Calculated properties

## monoclinic SnRbKI6 [Pc]
GGA-PBEsol results
volume: 40.9 Å³ per atom

## orthorhombic Cu5Ag3 [Cmmm]
GGA-PBEsol results
volume: 13.5 Å³ per atom

## orthorhombic Ru2Ge [Pnma]
r²SCAN results
volume: 13.8 Å³ per atom

## monoclinic AgScSr2Te4 [P2/m]
HSE results
volume: 31.7 Å³ per atom

## tetragonal Ni2PdPtFe2 [P4/mmm]
EAM (force field) results
remark: doubtful: it relaxed to a cell whose proportions differ from the given one's by over 8%
volume: 12.2 Å³ per atom

## monoclinic ZnRh2Y2 [C2/c]
GGA-PBEsol results
volume: 19.3 Å³ per atom

## triclinic Cd3MgTeSe3 [P1]
HSE results
volume: 29.9 Å³ per atom

## monoclinic Al2GaAs3 [Cm]
r²SCAN results
volume: 22.8 Å³ per atom

## orthorhombic ZnCd4S5 [Imm2]
r²SCAN results
volume: 24.2 Å³ per atom

## rhombohedral Ag6AsPS6 [R3]
r²SCAN results
volume: 21.4 Å³ per atom

## orthorhombic AgCa2N [Cmcm]
vdW-DF-C09 results
volume: 19.6 Å³ per atom

## monoclinic La3NOS2 [C2/m]
GGA-PBEsol results
volume: 22.3 Å³ per atom